DFT results

ordered ZnS0.5Se0.5 in R3m, neutral Va_Zn (next to 3 S and 1 Se), 28-atom supercell
functional: PBE+D4
remark: doubtful
net spin moment of the cell: 0.000 μB

AgAuSn(100) slab in I4mm, thickness t = 3.7 Å
functional: PBEsol
work function: 4.2 eV

ZrTi2(11-20) slab in P-6m2, thickness t = 7.0 Å
functional: r2SCAN
surface energy: 2.1 J/m²

GeSi4C4Sn in R3m
functional: MS2
remark: doubtful: it includes the strain energy of another functional's geometry
energy of formation: 0.3 eV per atom

ordered Sb2Se1.5Te1.5 in Pm, neutral Va_Se (site 5 of 6), 40-atom supercell
functional: vdW-DF-cx
calculated widest gap near the Fermi level: 0.207 eV
calculated gap between filled and empty levels: 0.207 eV
experimental value: undoped Sb2Se1.5Te1.5 (alloy): optical gap = 0.09 eV (optical properties)

Fe2PtNi in Pmmm
functional: optB88-vdW
density of states within about 0.2 eV of the Fermi level: 0.607 states/eV per atom
mean Fermi velocity: 4.123 10⁵ m/s
spin polarisation near the Fermi level: -44.56 %
largest spin moment on one atom: 2.731 μB

GeSiP2 in Cm, sheet, 2 layers
functional: PBE+D3(BJ)
mean distance to the nearest neighbour: 2.306 Å
height between the outermost atoms: 11.16 Å
mean spacing of the layers: 6.322 Å

W3Mo2 in Fmmm, (010) surface, 4.5 Å film
functional: PBEsol
surface energy: 3.2 J/m²

YInN2(110) slab in P4/mmm, thickness t = 9.5 Å
functional: PBEsol
surface energy: 0.9 J/m²

Ti2ReB2 in P4/mbm, W substituting for Re, 1 in 6
functional: r2SCAN+rVV10
remark: doubtful: it includes the strain energy of another functional's geometry
substitution energy: 1.0 eV

ordered In0.2Al0.8P0.5Sb0.2As0.3 in Cm
functional: PBE
mean electron mass: 0.36 electron masses

HfPtSe2Te2, neutral Va_Te (next to 1 Hf and 2 Pt) in a sheet, relative to the pure elements, supercell of 36 atoms
functional: PET-OMat-S (machine-learned potential)
defect formation energy: 1.2 eV

1H-CaAlSi
functional: PBE
energy of formation: -0.4 eV per atom

Y2TaNbO8 in C2, neutral Y vacancy (site 1 of 2), 24-atom cell
functional: SCAN
net spin moment of the cell: 3 μB
largest spin moment on one atom: 0.599 μB

bcc Li
functional: PBEsol
lattice constant a: 3.444 Å
density: 0.564 g/cm³
mean distance to the nearest neighbour: 2.983 Å
mean distance from Li to its 8 nearest neighbours: 2.983 Å
experimental value: a = 3.491 Å (bcc, 0 K), density = 0.534 g/cm³ (specific gravity)

AuSn2(001) slab in I4/mmm, thickness t = 19.4 Å
functional: WC
remark: doubtful: it includes the strain energy of another functional's geometry
surface energy: 0.3 J/m²